Computed values

Crystal; Space group; Case; Theory; Remark; Result
Cd₂ZnCl₆; P-3m1; +1.5% [11-20] uniaxial strain; PBE+D4; doubtful; hole effective mass (harmonic mean over directions) 1.647 m_e
Sn₂SeTe; P4/mmm; -; DFT (PBEsol); -; ΔEf -0.33 eV/atom